Calculations on Rb2CaH4 (I4/mmm) with r²SCAN yield an rms atomic displacement of rubidium per Cartesian direction at 0 K of 0.057 angstrom, an rms atomic displacement of calcium per Cartesian direction at 0 K of 0.055 angstrom and an rms atomic displacement of hydrogen per Cartesian direction at 0 K of 0.175 angstrom.
With r²SCAN+rVV10, we obtain for K2Se2 (P-62m) an rms atomic displacement of potassium per Cartesian direction at 0 K of 0.065 angstrom and an rms atomic displacement of selenium per Cartesian direction at 0 K of 0.054 angstrom.
With r²SCAN+rVV10, we obtain for KInTe2 (#140) an rms atomic displacement of potassium per Cartesian direction at 0 K of 0.068 angstrom, an rms atomic displacement of indium per Cartesian direction at 0 K of 0.044 angstrom and an rms atomic displacement of tellurium per Cartesian direction at 0 K of 0.044 angstrom.
Calculations on Ca2Cr2O5 (Ima2) with r²SCAN+U yield an rms atomic displacement of calcium per Cartesian direction at 0 K of 0.048 angstrom, an rms atomic displacement of chromium per Cartesian direction at 0 K of 0.038 angstrom and an rms atomic displacement of oxygen per Cartesian direction at 0 K of 0.059 angstrom.
Calculations on Li2PtO3 (C2/m) with r²SCAN yield an rms atomic displacement of lithium per Cartesian direction at 0 K of 0.093 angstrom, an rms atomic displacement of platinum per Cartesian direction at 0 K of 0.025 angstrom and an rms atomic displacement of oxygen per Cartesian direction at 0 K of 0.053 angstrom.
With r²SCAN+rVV10, we obtain for CuC2O2N2H10Cl2 (P-1) an rms atomic displacement of nitrogen per Cartesian direction at 0 K of 0.067 angstrom, an rms atomic displacement of hydrogen per Cartesian direction at 0 K of 0.150 angstrom, an rms atomic displacement of copper per Cartesian direction at 0 K of 0.052 angstrom, an rms atomic displacement of carbon per Cartesian direction at 0 K of 0.077 angstrom, an rms atomic displacement of oxygen per Cartesian direction at 0 K of 0.071 angstrom and an rms atomic displacement of chlorine per Cartesian direction at 0 K of 0.062 angstrom.
Calculations on rhombohedral Sb (R-3m) with r²SCAN+rVV10 yield an rms atomic displacement of antimony per Cartesian direction at 0 K of 0.041 angstrom.
With r²SCAN, we obtain for Co2Al5 (#194) an rms atomic displacement of cobalt per Cartesian direction at 0 K of 0.038 angstrom and an rms atomic displacement of aluminum per Cartesian direction at 0 K of 0.050 angstrom.
Calculations on Rb3BP2 (#15) with r²SCAN+rVV10 yield an rms atomic displacement of rubidium per Cartesian direction at 0 K of 0.057 angstrom, an rms atomic displacement of boron per Cartesian direction at 0 K of 0.069 angstrom and an rms atomic displacement of phosphorus per Cartesian direction at 0 K of 0.067 angstrom.
With r²SCAN+rVV10, we obtain for Na2MnTe2 (Ibam) an rms atomic displacement of sodium per Cartesian direction at 0 K of 0.079 angstrom, an rms atomic displacement of manganese per Cartesian direction at 0 K of 0.051 angstrom and an rms atomic displacement of tellurium per Cartesian direction at 0 K of 0.046 angstrom.
With r²SCAN, we obtain for alpha-CaSiN2 an rms atomic displacement of calcium per Cartesian direction at 0 K of 0.051 angstrom, an rms atomic displacement of silicon per Cartesian direction at 0 K of 0.039 angstrom and an rms atomic displacement of nitrogen per Cartesian direction at 0 K of 0.055 angstrom.
With r²SCAN, we obtain for pyrite-type MgO2 an rms atomic displacement of magnesium per Cartesian direction at 0 K of 0.048 angstrom and an rms atomic displacement of oxygen per Cartesian direction at 0 K of 0.053 angstrom.
Calculations on CaAl2SiN4 (#31) with r²SCAN yield an rms atomic displacement of calcium per Cartesian direction at 0 K of 0.045 angstrom, an rms atomic displacement of aluminum per Cartesian direction at 0 K of 0.043 angstrom, an rms atomic displacement of silicon per Cartesian direction at 0 K of 0.039 angstrom and an rms atomic displacement of nitrogen per Cartesian direction at 0 K of 0.050 angstrom.
With r²SCAN, we obtain for Mg2HgS3 (#43) an rms atomic displacement of magnesium per Cartesian direction at 0 K of 0.060 angstrom, an rms atomic displacement of mercury per Cartesian direction at 0 K of 0.045 angstrom and an rms atomic displacement of sulfur per Cartesian direction at 0 K of 0.054 angstrom.
With r²SCAN, we obtain for BaZnTe2O7 (#40) an rms atomic displacement of barium per Cartesian direction at 0 K of 0.038 angstrom, an rms atomic displacement of zinc per Cartesian direction at 0 K of 0.041 angstrom, an rms atomic displacement of tellurium per Cartesian direction at 0 K of 0.031 angstrom and an rms atomic displacement of oxygen per Cartesian direction at 0 K of 0.058 angstrom.
Calculations on KMgP (#129) with r²SCAN yield an rms atomic displacement of potassium per Cartesian direction at 0 K of 0.064 angstrom, an rms atomic displacement of magnesium per Cartesian direction at 0 K of 0.057 angstrom and an rms atomic displacement of phosphorus per Cartesian direction at 0 K of 0.053 angstrom.
Calculations on PbLa3VO8 (#63) with r²SCAN yield an rms atomic displacement of lead per Cartesian direction at 0 K of 0.033 angstrom, an rms atomic displacement of lanthanum per Cartesian direction at 0 K of 0.033 angstrom, an rms atomic displacement of vanadium per Cartesian direction at 0 K of 0.040 angstrom and an rms atomic displacement of oxygen per Cartesian direction at 0 K of 0.062 angstrom.
With r²SCAN, we obtain for AlCrSe3 (#62) an rms atomic displacement of aluminum per Cartesian direction at 0 K of 0.052 angstrom, an rms atomic displacement of chromium per Cartesian direction at 0 K of 0.043 angstrom and an rms atomic displacement of selenium per Cartesian direction at 0 K of 0.043 angstrom.
Calculations on ThSnI6 (#163) with r²SCAN+rVV10 yield an rms atomic displacement of thorium per Cartesian direction at 0 K of 0.037 angstrom, an rms atomic displacement of tin per Cartesian direction at 0 K of 0.050 angstrom and an rms atomic displacement of iodine per Cartesian direction at 0 K of 0.052 angstrom.
Calculations on BaSr3O4 (Pm-3m) with r²SCAN yield an rms atomic displacement of barium per Cartesian direction at 0 K of 0.035 angstrom, an rms atomic displacement of strontium per Cartesian direction at 0 K of 0.041 angstrom and an rms atomic displacement of oxygen per Cartesian direction at 0 K of 0.066 angstrom.
With r²SCAN, we obtain for orthorhombic perovskite BiInO3 (#33) an rms atomic displacement of bismuth per Cartesian direction at 0 K of 0.032 angstrom, an rms atomic displacement of indium per Cartesian direction at 0 K of 0.033 angstrom and an rms atomic displacement of oxygen per Cartesian direction at 0 K of 0.059 angstrom.
With r²SCAN, we obtain for BaB4Se7 (#31) an rms atomic displacement of barium per Cartesian direction at 0 K of 0.043 angstrom, an rms atomic displacement of boron per Cartesian direction at 0 K of 0.059 angstrom and an rms atomic displacement of selenium per Cartesian direction at 0 K of 0.040 angstrom.
Calculations on Na2Zn(SeO4)2·2H2O (#2) with r²SCAN yield an rms atomic displacement of sodium per Cartesian direction at 0 K of 0.074 angstrom, an rms atomic displacement of zinc per Cartesian direction at 0 K of 0.047 angstrom, an rms atomic displacement of hydrogen per Cartesian direction at 0 K of 0.133 angstrom, an rms atomic displacement of selenium per Cartesian direction at 0 K of 0.038 angstrom and an rms atomic displacement of oxygen per Cartesian direction at 0 K of 0.065 angstrom.
Calculations on beta-GaS (#194) with r²SCAN+rVV10 yield an rms atomic displacement of gallium per Cartesian direction at 0 K of 0.045 angstrom and an rms atomic displacement of sulfur per Cartesian direction at 0 K of 0.051 angstrom.
Calculations on delta′-SrSiO3 with r²SCAN yield an rms atomic displacement of strontium per Cartesian direction at 0 K of 0.041 angstrom, an rms atomic displacement of silicon per Cartesian direction at 0 K of 0.042 angstrom and an rms atomic displacement of oxygen per Cartesian direction at 0 K of 0.059 angstrom.
With r²SCAN, we obtain for La2AlN3 (#15) an rms atomic displacement of lanthanum per Cartesian direction at 0 K of 0.034 angstrom, an rms atomic displacement of aluminum per Cartesian direction at 0 K of 0.042 angstrom and an rms atomic displacement of nitrogen per Cartesian direction at 0 K of 0.060 angstrom.
With r²SCAN+U, we obtain for CoP2O6 (C2/c) an rms atomic displacement of cobalt per Cartesian direction at 0 K of 0.041 angstrom, an rms atomic displacement of phosphorus per Cartesian direction at 0 K of 0.041 angstrom and an rms atomic displacement of oxygen per Cartesian direction at 0 K of 0.060 angstrom.
With r²SCAN+rVV10, we obtain for ZnRh2Te4 (#227) an rms atomic displacement of zinc per Cartesian direction at 0 K of 0.048 angstrom, an rms atomic displacement of rhodium per Cartesian direction at 0 K of 0.034 angstrom and an rms atomic displacement of tellurium per Cartesian direction at 0 K of 0.034 angstrom.
Calculations on Ba6SeS5 (C2/m) with r²SCAN+rVV10 yield an rms atomic displacement of barium per Cartesian direction at 0 K of 0.040 angstrom, an rms atomic displacement of selenium per Cartesian direction at 0 K of 0.046 angstrom and an rms atomic displacement of sulfur per Cartesian direction at 0 K of 0.057 angstrom.
With r²SCAN+U, we obtain for Cs2CoF6 (Fm-3m) an rms atomic displacement of cesium per Cartesian direction at 0 K of 0.048 angstrom, an rms atomic displacement of cobalt per Cartesian direction at 0 K of 0.045 angstrom and an rms atomic displacement of fluorine per Cartesian direction at 0 K of 0.071 angstrom.
Calculations on Sc3S2 (#166) with r²SCAN yield an rms atomic displacement of scandium per Cartesian direction at 0 K of 0.048 angstrom and an rms atomic displacement of sulfur per Cartesian direction at 0 K of 0.047 angstrom.
With r²SCAN+rVV10, we obtain for CsSmS2 (#166) an rms atomic displacement of cesium per Cartesian direction at 0 K of 0.046 angstrom, an rms atomic displacement of samarium per Cartesian direction at 0 K of 0.036 angstrom and an rms atomic displacement of sulfur per Cartesian direction at 0 K of 0.053 angstrom.